Simulation summary

Hf3Sn3N8 (hafnium tin nitride) (R-3m, #166), Sb_Sn (6-fold site), 1 out of 6 / DFT-PBEsol / substitutional energy 0.78 eV
ordered Mg0.5Cd0.5Te (R3m, #160), Sb_Mg, biaxially strained by -2% in the (0001) plane ({111} in cubic notation), substituted fraction 1/7 / DFT-r2SCAN (remark: doubtful: it includes the strain energy of another functional's geometry) / substitutional energy 3.96 eV